First-principles data

- body-centered cubic V, at 2.5 GPa: GGA-PBE D(E) averaged from about 0.2 eV below to about 0.2 eV above EF 1.762 states/eV per atom, ⟨vF⟩ 3.972 10⁵ m/s
- Rb₂CrF₆ (rubidium chromium fluoride) (Fm3̄m, no. 225): GGA-PBEsol (remark: doubtful: the average over energy may be far from the value at the Fermi level itself, and can even change the other way) D(E) averaged from about 0.2 eV below to about 0.2 eV above EF 0.832 states/eV per atom
- ZrNb₂IrSi₄ (zirconium niobium iridium silicide) (Pm, no. 6): GGA-PBEsol D(E) averaged from about 0.2 eV below to about 0.2 eV above EF 0.563 states/eV per atom
- Re3Ga (Cmcm), at 6 GPa: GGA-PBEsol D(E) averaged from about 0.2 eV below to about 0.2 eV above EF 0.566 states/eV per atom
- PbGe (F-43m), on the lattice of SnGe: vdW-DF-cx D(E) averaged from about 0.2 eV below to about 0.2 eV above EF 0.129 states/eV per atom
- MoNbS₄ (molybdenum niobium sulfide) (P6̄m2, no. 187): r²SCAN+D3(BJ) D(E) averaged from about 0.2 eV below to about 0.2 eV above EF 0.448 states/eV per atom, Hill shear modulus 33.28 GPa, Young's modulus (Voigt–Reuss–Hill average) 83.76 GPa, stiffness matrix element C11 206.8 GPa, stiffness matrix element C12 66.21 GPa, stiffness matrix element C13 8.95 GPa
- hcp Mg (P6₃/mmc, no. 194): r²SCAN D(E) averaged from about 0.2 eV below to about 0.2 eV above EF 0.334 states/eV per atom, ⟨vF⟩ 10.12 10⁵ m/s
- NbMo₃N₄ (niobium molybdenum nitride) (P3̄m1, no. 164), on the lattice of HfMo3N4: GGA-PBE D(E) averaged from about 0.2 eV below to about 0.2 eV above EF 0.473 states/eV per atom
- CNTaW (Pmm2, no. 25), -2% biaxial strain in the (001) plane: TPSS D(E) averaged from about 0.2 eV below to about 0.2 eV above EF 0.093 states/eV per atom
- Nb₄Se₃ (niobium selenide) (R3̄m, no. 166): rev-vdW-DF2 D(E) averaged from about 0.2 eV below to about 0.2 eV above EF 0.817 states/eV per atom
- Pb₃Si₅ (lead silicide) (P3m1, no. 156), +4.5% shear strain between [11-20] and [1-100]: rev-vdW-DF2 D(E) averaged from about 0.2 eV below to about 0.2 eV above EF 0.265 states/eV per atom, E_strain 4.182 meV atom⁻¹, shear stress component 0.976 GPa
- Fe₂CoNiB₄ (iron cobalt nickel boride) (Pm, no. 6), -1% biaxial strain in the (001) plane: vdW-DF D(E) averaged from about 0.2 eV below to about 0.2 eV above EF 0.488 states/eV per atom, spin polarization ratio near the Fermi energy -54.55 %, maximum local spin moment 0.946 Bohr magnetons
- W (Im-3m): AM05 D(E) averaged from about 0.2 eV below to about 0.2 eV above EF 0.440 states/eV per atom, ⟨vF⟩ 8.290 10⁵ m/s
- fluorite-type H₂Lu (Fm3̄m, no. 225): GGA-PBE D(E) averaged from about 0.2 eV below to about 0.2 eV above EF 0.193 states/eV per atom, ⟨vF⟩ 7.246 10⁵ m/s, Hill shear modulus 61.88 GPa, Young's modulus (Voigt–Reuss–Hill average) 151.6 GPa, stiffness matrix element C11 149.3 GPa, stiffness matrix element C12 63.18 GPa
- Nb-W-Mo compound Nb₂W₂Mo (Cm, no. 8), +3% biaxial strain in the (001) plane, other dimensions held: LDA D(E) averaged from about 0.2 eV below to about 0.2 eV above EF 0.549 states/eV per atom
- Na₃Zr₃In₂C₂ (sodium zirconium indium carbide) (P4̄m2, no. 115): r²SCAN D(E) averaged from about 0.2 eV below to about 0.2 eV above EF 0.520 states/eV per atom